Relaxed structures from a DFT study of TaI5 adsorbed on Al-terminated Al3Ta(110) precovered with 3.6 CH3CH(CH2)CH3 per nm²

They can include metastable forms and reference structures, such as a clean host or a free molecule. Learned potentials proposed many of the starting structures, and made any amorphous part.

A slab (Al66C20H45I5Ta19, net moment 0.7 μB), relaxed in rev-vdW-DF2 with the first 48 atoms held:
155
Lattice="10.8783 0 0 -2.7196 12.8247 0 0 0 27.5" pbc="T T F"
Al 1.36 2.138 6
Al 4.079 2.138 6
Al 6.799 2.138 6
Al 9.518 2.138 6
Al -1.36 6.412 6
Al 1.36 6.412 6
Al 4.079 6.412 6
Al 6.799 6.412 6
Al -1.36 10.687 6
Al 1.36 10.687 6
Al 4.079 10.687 6
Al 6.799 10.687 6
Al 0 0 7.36
Ta 2.72 0 7.36
Al 5.439 0 7.36
Ta 8.159 0 7.36
Ta 0 4.275 7.36
Al 2.72 4.275 7.36
Ta 5.439 4.275 7.36
Al 8.159 4.275 7.36
Al 0 8.55 7.36
Ta 2.72 8.55 7.36
Al 5.439 8.55 7.36
Ta 8.159 8.55 7.36
Al 1.36 2.138 8.72
Al 4.079 2.138 8.72
Al 6.799 2.138 8.72
Al 9.518 2.138 8.72
Al -1.36 6.412 8.72
Al 1.36 6.412 8.72
Al 4.079 6.412 8.72
Al 6.799 6.412 8.72
Al -1.36 10.687 8.72
Al 1.36 10.687 8.72
Al 4.079 10.687 8.72
Al 6.799 10.687 8.72
Ta 0 0 10.079
Al 2.72 0 10.079
Ta 5.439 0 10.079
Al 8.159 0 10.079
Al 0 4.275 10.079
Ta 2.72 4.275 10.079
Al 5.439 4.275 10.079
Ta 8.159 4.275 10.079
Ta 0 8.55 10.079
Al 2.72 8.55 10.079
Ta 5.439 8.55 10.079
Al 8.159 8.55 10.079
Al 1.358 2.143 11.356
Al 6.806 2.134 11.354
Al -1.35 6.403 11.371
Al 6.807 6.408 11.364
Al -1.369 10.68 11.417
Al 1.358 10.678 11.389
Al 6.782 10.688 11.401
Al 9.522 2.136 11.489
Al 4.072 2.154 11.482
Al 1.375 6.421 11.505
Al 4.091 6.425 11.509
Al 4.064 10.684 11.533
Ta 8.149 0.001 12.746
Ta 0.031 4.27 12.736
Ta 5.496 4.269 12.723
Ta 8.153 8.537 12.723
Ta 2.701 8.565 12.785
Ta -0.032 12.814 12.755
Al 5.409 0.029 12.941
Al 10.854 0.039 13.017
Al 8.206 4.236 12.972
Al 2.776 4.376 13.05
Al -0.002 8.493 13.005
Al 5.409 8.539 13.003
Al 6.804 2.136 13.943
Al 1.351 2.167 13.936
Al -1.33 6.368 14.021
Al 6.808 6.39 13.978
Al 1.322 10.655 13.998
Al 6.775 10.712 14.043
Al -1.406 10.663 14.08
Al 4.076 2.142 14.3
Al 9.498 2.107 14.337
Al 1.37 6.378 14.374
Al 3.987 10.9 14.473
Al 4.171 6.401 14.581
H 3.44 12.803 16.013
H 2.149 0.274 16.103
H 6.763 1.991 16.144
H 5.315 4.975 16.198
C 3.906 2.456 16.281
C 9.627 2.475 16.312
H 3.097 3.198 16.331
H 9.786 3.571 16.323
I 5.583 9.075 16.291
C 3.794 11.8 16.323
C 1.231 6.568 16.397
H 0.678 7.523 16.406
H 4.81 3.017 16.549
C 4.539 5.692 16.521
I 8.27 6.591 16.528
H -0.285 2.041 16.624
H 7.225 3.671 16.574
H 3.631 5.082 16.648
H 4.859 11.958 16.586
H 1.416 3.764 16.716
H 2.244 6.827 16.735
C 7.193 2.633 16.943
I -0.24 9.902 16.902
H -0.402 5.3 16.957
H 4.412 0.575 17.141
C 2.282 0.708 17.108
H 2.761 9.274 17.199
Ta 8.026 9.453 17.242
C 3.647 1.347 17.294
H 1.49 1.457 17.268
C 8.559 2.117 17.343
H 8.476 1.019 17.401
C 0.557 5.617 17.394
H 1.944 11.667 17.374
C 2.997 11.416 17.587
C 1.317 4.33 17.652
H 6.472 2.581 17.769
H 5.732 7.008 17.774
H -0.595 12.734 17.846
C 4.964 6.231 17.91
C 2.986 9.96 18.032
H 2.319 4.514 18.06
I 7.502 11.913 18.091
H 3.213 7.533 18.221
H 6.561 4.773 18.31
H 0.775 3.693 18.368
H 6.203 0.512 18.542
H 3.944 9.667 18.481
H -0.351 7.233 18.572
C 8.929 2.631 18.742
C 0.236 6.317 18.724
C 3.756 1.823 18.752
H 8.987 3.733 18.75
C 5.637 5.147 18.765
C 3.853 6.836 18.765
H 2.216 9.808 18.807
C 3.456 12.267 18.782
H 4.955 4.3 18.92
H 4.75 2.227 18.987
H 3.012 2.606 18.963
H 9.908 2.242 19.063
H 4.472 11.965 19.082
H 3.212 6.041 19.173
H 1.155 6.601 19.257
H 3.566 0.987 19.445
H -0.346 5.654 19.386
H 8.181 2.325 19.492
H 4.289 7.374 19.623
I 7.833 8.482 19.733
H 2.792 12.127 19.65
H 5.898 5.557 19.755

A slab (Al66C20H45Ta18), relaxed in rev-vdW-DF2 with the first 48 atoms held:
149
Lattice="10.8783 0 0 -2.7196 12.8247 0 0 0 30" pbc="T T F"
Al 1.36 2.138 6
Al 4.079 2.138 6
Al 6.799 2.138 6
Al 9.518 2.138 6
Al -1.36 6.412 6
Al 1.36 6.412 6
Al 4.079 6.412 6
Al 6.799 6.412 6
Al -1.36 10.687 6
Al 1.36 10.687 6
Al 4.079 10.687 6
Al 6.799 10.687 6
Al 0 0 7.36
Ta 2.72 0 7.36
Al 5.439 0 7.36
Ta 8.159 0 7.36
Ta 0 4.275 7.36
Al 2.72 4.275 7.36
Ta 5.439 4.275 7.36
Al 8.159 4.275 7.36
Al 0 8.55 7.36
Ta 2.72 8.55 7.36
Al 5.439 8.55 7.36
Ta 8.159 8.55 7.36
Al 1.36 2.138 8.72
Al 4.079 2.138 8.72
Al 6.799 2.138 8.72
Al 9.518 2.138 8.72
Al -1.36 6.412 8.72
Al 1.36 6.412 8.72
Al 4.079 6.412 8.72
Al 6.799 6.412 8.72
Al -1.36 10.687 8.72
Al 1.36 10.687 8.72
Al 4.079 10.687 8.72
Al 6.799 10.687 8.72
Ta 0 0 10.079
Al 2.72 0 10.079
Ta 5.439 0 10.079
Al 8.159 0 10.079
Al 0 4.275 10.079
Ta 2.72 4.275 10.079
Al 5.439 4.275 10.079
Ta 8.159 4.275 10.079
Ta 0 8.55 10.079
Al 2.72 8.55 10.079
Ta 5.439 8.55 10.079
Al 8.159 8.55 10.079
Al 1.359 2.134 11.385
Al 6.799 2.143 11.39
Al 9.518 2.136 11.409
Al 4.078 6.409 11.376
Al 9.514 6.412 11.362
Al 1.365 10.69 11.365
Al 6.802 10.685 11.359
Al 4.079 2.143 11.497
Al 1.352 6.408 11.498
Al 6.793 6.413 11.492
Al -1.352 10.688 11.492
Al 4.083 10.687 11.496
Ta 5.433 4.281 12.747
Ta 2.719 8.542 12.748
Ta 8.16 8.553 12.747
Ta 2.731 0.006 12.752
Ta -0.026 4.263 12.763
Ta 5.46 12.823 12.77
Al 5.448 0.017 13.029
Al 2.709 4.262 12.988
Al 8.138 4.315 12.968
Al 5.44 8.538 13.024
Al 0 8.56 13.033
Al -2.699 12.782 12.958
Al 1.338 2.096 14.007
Al 9.509 2.127 14.034
Al 6.811 2.169 14.013
Al -1.36 6.438 13.962
Al 4.09 6.409 13.983
Al 1.354 10.679 13.958
Al 6.799 10.667 13.959
Al 4.072 2.15 14.341
Al 6.804 6.395 14.33
Al -1.363 10.727 14.327
Al 4.077 10.685 14.333
Al 1.345 6.384 14.355
H -0.279 4.223 16.125
H 8.384 5.672 16.221
H 0.079 8.89 16.205
H 6.252 9.297 16.23
C 3.976 2.531 16.334
C 7.358 6.097 16.265
C 3.817 10.765 16.339
C -1.706 11.09 16.295
H 3.539 3.549 16.378
H 6.082 4.369 16.356
C 1.646 6.313 16.357
H 8.151 11.508 16.395
H 1.3 12.592 16.361
H 2.541 5.673 16.497
H 2.732 10.897 16.499
H 1.975 7.335 16.627
H -1.025 11.922 16.551
H 5.019 2.649 16.685
H 3.927 8.639 16.712
H 4.291 11.698 16.704
H 7.469 7.069 16.781
H 2.228 1.389 16.913
H 4.72 6.445 16.877
H 8.651 9.13 17.031
H 1.094 3.732 17.134
C 0.194 4.37 17.109
C 6.462 5.134 17.061
H -0.35 6.443 17.185
C -0.104 9.357 17.189
C 5.821 9.523 17.223
C 4.296 9.575 17.179
C 3.256 1.581 17.291
C 0.564 5.834 17.338
C -1.514 9.937 17.286
H 0.651 10.148 17.332
C 4 0.251 17.353
C 5.258 5.864 17.647
H 6.222 10.495 17.554
H 5.046 0.416 17.663
H 8.046 3.79 17.732
H -0.499 4.004 17.883
H 6.19 8.753 17.917
H 0.068 8.589 17.957
H 4.541 5.162 18.101
H 0.823 12.377 18.069
C 7.232 4.396 18.16
H 5.578 6.576 18.426
C 3.732 9.637 18.605
H 2.632 9.661 18.597
C 3.136 2.179 18.699
H 2.611 3.145 18.687
H 6.57 3.723 18.729
C -1.794 10.383 18.727
C 1.027 6.04 18.787
H 8.082 10.824 18.828
H 7.681 5.111 18.87
H 1.913 5.418 18.997
H 1.31 7.086 18.979
H -1.061 11.145 19.042
H 4.139 2.347 19.126
H 4.085 10.546 19.119
H 4.049 8.764 19.199
H 2.589 1.503 19.376
H -1.72 9.536 19.43
H 0.239 5.757 19.505
